First-principles data

anhydrite (CaSO4) (Cmcm), (100) surface, 3.5 Å film by LAK (remark: doubtful: it includes the strain energy of another functional's geometry) => surface energy 0.50 J/m2
Na2MnN2 (P-3m1) by DFT (r2SCAN) => net moment 0.47 μB/atom
HfTi2O6 (C2) by DFT (PBEsol) => lattice constant a 10.27 Å, lattice constant b 5.730 Å, lattice constant c 6.390 Å
ZnIn2S4, bismuth substituting for zinc (Bi_Zn) in a sheet, under +1.2% of biaxial strain in its plane, 1 in 4 by PBE+D3 (remark: doubtful) => net spin moment of the cell 0.000 μB, largest spin moment on one atom 0.000 μB
orthorhombic Ti3Sn by rVV10 => density of states within about 0.2 eV of the Fermi level 0.936 states/eV per atom
ordered Na0.5Li0.5C (Imm2), calcium substituting for lithium (Ca_Li), 1 in 8 by DFT-LDA (remark: doubtful: it includes the strain energy of another functional's geometry) => substitution energy 0.26 eV
Ni3Te2 (P21/m), (010) facet, 3.7 Å film by DFT (PBEsol) => calculated band gap 0.00 eV
Ni2SbTe2 (P63/mmc), (11-20) surface, 5.8 Å film by DFT (PBEsol) (remark: doubtful: it includes the strain energy of another functional's geometry) => surface energy 1.03 J/m2